Calculated properties

the first-order saddle point on the gas-phase protolysis pathway from SiH2IOCH3 + CH3OH to SiH2(OCH3)2 + HI (S = 0 pathway) was studied in ωB97X-D3(BJ), where its d(H–I) of the forming bond equals 2.36 Å and its H–I Mayer bond order (forming bond) equals 0.15.
Within ωB97X-D3(BJ), the first-order saddle point on the gas-phase protolysis pathway from TiI4 + CH3CH2OH to Ti(CH3CH2O)I3 + HI (S = 0 pathway) is found to have a d(H–I) of the forming bond of 1.77 Å and a H–I Mayer bond order (forming bond) of 0.67.